LAK with a full core hole on r2SCAN geometries gives an O atom (neighbours Zn at 1.94 Å (which has 5 O), Zn at 2.06 Å (4 O), In at 2.08 Å (5 O), In at 2.17 Å (5 O)) in amorphous InGaZnO4 (defect-free, quenched sample 1, 1 eV broadening, energy scale calibrated to ZnO's measured peak) (remark: such values missed their lab check; a learned potential made the glass) an O K-edge absorption onset at a cross section of 0.25 Mb of 531.78 eV, an absorption-weighted mean photon energy ⟨E⟩ at the O K edge from 528 to 548 eV of 538.51 eV, an energy position of peak 1 of 3 in the O K-edge X-ray absorption near-edge structure of 534.3 eV, an energy of the 2nd of 3 peaks in the O K-edge XANES of 536.0 eV and an O K-edge photoabsorption peak location (no. 3 of 3) of 539.6 eV.
r2SCAN with a full core hole predicts that an O atom (neighbours In at 2.08 Å (which has 5 O), In at 2.17 Å (5 O), In at 2.31 Å (6 O), In at 2.42 Å (6 O); 2.47 Å from the defect) at an O vacancy (charge +2; the missing O was bonded to 4 In; nearest metals In at 2.3 Å, In at 2.4 Å, In at 2.4 Å, In at 2.8 Å and In at 3.4 Å) in a-In–Ga–Zn–O with cation ratio In:Ga:Zn = 10:1:1 (convolved with a 1 eV broadening function, energies calibrated on the observed peak of ZnO) (remark: such values missed their lab check; a learned potential made the glass) has an O K-edge absorption onset at a cross section of 0.25 Mb of 530.56 eV, an absorption-weighted mean photon energy ⟨E⟩ at the O K edge from 528 to 548 eV of 538.38 eV, an energy position of peak 1 of 4 in the O K-edge X-ray absorption near-edge structure of 533.7 eV, an energy of the 2nd of 4 peaks in the O K-edge XANES of 538.5 eV, an O K-edge photoabsorption peak location (no. 3 of 4) of 541.8 eV and an O K-edge NEXAFS peak position (4th of 4) of 546.9 eV.